Computed values

HSE06-D3(BJ)//r²SCAN+rVV10 run on amorphous Si3N4 surface with 4.3 NH2 nm⁻² and 4.3 NH nm⁻², reaction N-H* + HfCp(OMe)3 → N-Hf(C5H5)(OMe)2* + MeOH (HfCp(OMe)3 = (cyclopentadienyl)trimethoxohafnium) at a full inhibitor layer of acetylacetone (enol) (bound by Hacac + NH2* → C5H7O2* + NH3; 3.4 per nm²), cell footprint 1.16 nm² (remark: not checked against measurements; from a constrained structure, not a true saddle; its edge-sharing tetrahedra may be unusually reactive; one patch of a glass that a learned potential made; the slab has a lower form) finished: ETS − E(separated reactants) = 3.89 eV, ETS − EIS, with the adsorbed state as initial state (IS) = 4.77 eV, transition-state destabilization by the inhibitor (positive if raised), inhibited minus uninhibited surface at their respective best sites = 4.53 eV
rev-vdW-DF2//r²SCAN+rVV10 run on bare TiN(100), reaction [C5H7O2]* + Mo(NtBu)2(NMe2)2 → NMe2* + [C5H7O2]Mo(NtBu)2(NMe2)* (Mo(NtBu)2(NMe2)2 = bis(tert-butylimido)bis(dimethylamido)molybdenum) at a full inhibitor layer of acetylacetone (enol) (bound by Hacac → C5H7O2* + ½ H2; 3.4 per nm²), 1.78 nm² cell (remark: not checked against measurements; from a constrained structure, not a true saddle) finished: ETS − E(separated reactants) = 4.78 eV
r²SCAN+rVV10 run on clean tungsten (110) surface, reaction Ru(tmm)(CO)3 → C7H5O3Ru* + H* (by C-H scission; Ru(tmm)(CO)3 = tricarbonyl(trimethylenemethane)ruthenium) at a full inhibitor layer of acetylacetone (enol) (bound by Hacac → C5H7O2* + ½ H2; 2.7 per nm²), less one molecule per cell,, cell footprint 1.48 nm² (remark: not checked against measurements) finished: ETS − E(separated reactants) = -4.48 eV, ETS − EIS, with the adsorbed state as initial state (IS) = 0.34 eV, transition-state destabilization by the inhibitor (positive if raised), inhibited minus uninhibited surface at their respective best sites = 1.30 eV, ΔEr for forming the adsorbed products from the non-interacting reactants = -5.11 eV
optB88-vdW//r²SCAN+rVV10 run on clean cobalt (0001) surface, reaction MoO2Cl2 → MoO2Cl* + Cl* at a full inhibitor layer of aniline (bound by aniline → C6H6N* + ½ H2; 2.0 per nm²), cell footprint 1.47 nm² (remark: not checked against measurements; a higher saddle may lie on the way; from a constrained structure, not a true saddle; the inhibitors move aside, over an unknown barrier) finished: ETS − E(separated reactants) = -2.64 eV
HSE06-D3(BJ)//r²SCAN+rVV10 run on amorphous Al2O3 with 7.2 OH/nm², reaction O-[C3H9Si]* + WCl5 → O-WCl4* + [C3H9Si]Cl at a full inhibitor layer of (dimethylamino)trimethylsilane (bound by SiMe3(NMe2) + H* → SiC3H9* + C2H7N; 2.7 per nm²), less one molecule per cell,, cell footprint 1.11 nm² (remark: not checked against measurements; one patch of a glass that a learned potential made; the slab has a lower form) finished: ETS − E(separated reactants) = -0.21 eV, ETS − EIS, with the adsorbed state as initial state (IS) = 1.57 eV, ΔEr for forming the adsorbed products from the non-interacting reactants = -2.02 eV, reaction energy between isolated reactants and isolated products = -1.48 eV
optB88-vdW//r²SCAN+rVV10 run on amorphous HfO2 with 6.7 OH per nm², reaction Ru(tmm)(CO)3 → Ru(tmm)(CO)2* + CO (Ru(tmm)(CO)3 = tricarbonyl(trimethylenemethane)ruthenium) at a full inhibitor layer of bis(dimethylamino)dimethylsilane (bound by SiMe2(NMe2)2 + H* → SiC4H12N* + C2H7N; 1.7 per nm²), 1.19 nm² cell (remark: not checked against measurements; one patch of a glass that a learned potential made) finished: ETS − E(separated reactants) = 1.26 eV, ETS − EIS, with the adsorbed state as initial state (IS) = 1.96 eV, transition-state destabilization by the inhibitor (positive if raised), inhibited minus uninhibited surface at their respective best sites = 0.69 eV, ΔEr for forming the adsorbed products from the non-interacting reactants = 1.19 eV, reaction energy between isolated reactants and isolated products = 1.39 eV
optB88-vdW//r²SCAN+rVV10 run on amorphous SiO2 with 4.1 OH/nm², reaction O-H* + Zr(NMe2)4 → O-Zr(NMe2)3* + HNMe2 (Zr(NMe2)4 = tetrakis(dimethylamido)zirconium) at a full inhibitor layer of acetic acid (bound by AcOH + OH* → C2H3O2* + H2O; 3.4 per nm²), less one molecule per cell,, cell footprint 1.45 nm² (remark: not checked against measurements; from a constrained structure, not a true saddle; one patch of a glass that a learned potential made; the slab has a lower form) finished: ETS − E(separated reactants) = -1.23 eV, ETS − EIS, with the adsorbed state as initial state (IS) = -0.04 eV
r²SCAN+rVV10 run on clean molybdenum (110) surface, reaction MoO2Cl2 → MoO2Cl2* (between the inhibitors) at a full inhibitor layer of butanal (bound by butanal → C4H7O* + ½ H2; 5.9 per nm²), cell footprint 1.54 nm² (remark: not checked against measurements; the top may be a constrained point on the way into the layer) finished: ETS − E(separated reactants) = 0.47 eV
r²SCAN on r²SCAN+rVV10 geometries run on amorphous Si2N2O, reaction Si-O + H2 → Si-H + H-O of one molecule with one Si-O bond, at one 1.64 Å bond picked for a low transition state, with the attacked Si bonded to 1 O and 3 N, and the leaving O to 2 Si at an angle of 115° to the bond (remark: barely checked against measurements; a learned potential made the glass; probably about 0.2 eV too low, to judge by coupled cluster on molecules; the attacked bond doesn't fully break) finished: transition-state energy relative to the gas-phase molecule and pristine glass = 1.79 eV, ΔE‡ relative to the molecule's lowest minimum beside the bond = 1.67 eV
rev-vdW-DF2//r²SCAN+rVV10 run on clean ruthenium (0001) surface, reaction RuO4 → RuO3* + O* at a full inhibitor layer of 3-hexyne (bound by hexyne → C6H9* + ½ H2; 3.2 per nm²), less one molecule per cell,, cell footprint 1.57 nm² (remark: not checked against measurements; from a constrained structure, not a true saddle) finished: ETS − E(separated reactants) = -2.93 eV, ETS − EIS, with the adsorbed state as initial state (IS) = 0.33 eV, transition-state destabilization by the inhibitor (positive if raised), inhibited minus uninhibited surface at their respective best sites = 1.61 eV
r²SCAN+rVV10 run on clean copper (111) surface, reaction Si2Cl6 → Si2Cl5* + Cl*, cell footprint 0.88 nm² (remark: this method missed its lab check on barriers) finished: ETS − E(separated reactants) = -0.01 eV
rev-vdW-DF2 on r²SCAN+rVV10 geometries run on a-SiOCN containing 11 at.% H (Si40O40N18C10H14 cell), reaction Si-O + NH3 → Si-NH2 + H-O of one molecule with one Si-O bond, one typical bond, r = 1.62 Å, θ(Si–O–Si) = 120°, nearest neighbors of attacked Si: 3 O and 1 N, of leaving O: 2 Si (remark: barely checked against measurements; the glass is a bond-switching model; probably about 0.2 eV too low, to judge by coupled cluster on molecules; the attacked bond doesn't fully break) finished: transition-state energy relative to the gas-phase molecule and pristine glass = 2.42 eV, ΔE‡ relative to the molecule's lowest minimum beside the bond = 3.03 eV